Computed values

As dangling bond (backed by two Ga and one As) with added F near the interface of Al2O3 on As-terminated GaAs(001), interface 2: GaAs(001)/Al2O3, lower GaAs face, As termination, 1.2 Å into GaAs
functional: HISS
remark: one site in one model; a metastable level in HSE06; a lower structure may be missing; the passivant doesn't stay bonded at the defect; the defect moves or rebonds away from this site; the same calculation in HSE06 missed its lab check
transition level above valence band of GaAs (0/-1): 0.78 eV

an O vacancy near the interface of HfO2 on Ga-terminated GaAs(001), 0.4 Å into the amorphous HfO2 from interface 2, the lower cation-terminated (001) face of GaAs against HfO2, at a site bonded to 2 Ga + 1 Hf
functional: r2SCAN meta-GGA
remark: one site in one model; a metastable level in HSE06; a lower structure may be missing; the same calculation in HSE06 missed its lab check
transition level above valence band of GaAs (+2/+1): 0.08 eV